compound & symmetry & theory & bulk modulus in the Reuss approximation at 300 K calculated with the PBEsol functional [GPa] & lab value \\
\hline
calcite-type GaBO3 & No. 167 & PBEsol, Reuss's bound at 300 K & 187 & - \\
cinnabar HgTe & - & PBEsol, Reuss's bound at 300 K & 27 & HgTe (zincblende, F-43m): bulk modulus 43 GPa \\
Sc2NiPt & Fm-3m & PBEsol, Reuss's bound at 300 K & 130 & - \\
P2 Th1 & No. 62 & PBEsol, Reuss's bound at 300 K & 105 & - \\
Ba1 In2 O4 & No. 11 & PBEsol, Reuss's bound at 300 K & 96 & - \\
Cd3 Li1 Rb1 S4 & No. 160 & PBEsol, Reuss's bound at 300 K & 43.9 & - \\
Lu1 Pa2 Pt5 Sc2 & No. 63 & PBEsol, Reuss's bound at 300 K & 124.9 & - \\
O2 Si1 & No. 122 & PBEsol, Reuss's bound at 300 K & 186 & O2 Si1 (amorphous, silica glass): bulk modulus 37 GPa \\
Al8 Ni4 Zr1 & No. 139 & PBEsol, Reuss's bound at 300 K & 135.9 & - \\
tetragonal LaOF & No. 129 & PBEsol, Reuss's bound at 300 K & 109 & - \\
B5 Be1 Gd1 Ta2 & No. 194 & PBEsol, Reuss's bound at 300 K & 230 & - \\
Ca3 O6 W1 & No. 148 & PBEsol, Reuss's bound at 300 K & 110 & - \\
B4 Ge2 Mo5 Ti5 & No. 8 & PBEsol, Reuss's bound at 300 K & 212 & - \\
Cs1 Hf1 O3 Tl1 & No. 63 & PBEsol, Reuss's bound at 300 K & 29 & - \\
Pt3 Sc1 Y2 & No. 71 & PBEsol, Reuss's bound at 300 K & 119 & - \\